DFT results

Q: What does HSE06 ΔSCF on r2SCAN+rVV10 geometries give for a Hf atom (in C12H15HfO; bonded to O and 10 C, and to O of the surface) of the adsorbed product of the step O-Hf(MeCp)2(OMe)* + H2O → O-Hf(MeCp)2(OH)* + MeOH (earlier: Hf(MeCp)2Me(OMe) binds at O-H and loses Me as CH4) on (-111)-oriented monoclinic HfO2 after surface hydroxylation (2.3 × 10¹⁴ terminal and 2.3 × 10¹⁴ bridging OH groups/cm²) (areal coverage of 0.76 per square nanometer) (remark: its lab check passed, but had no case like this; the product may have lower forms; less sure for a transition metal in a compound)?
A: The ΔEB(Hf 4f7/2) relative to the substrate line is -0.11 eV.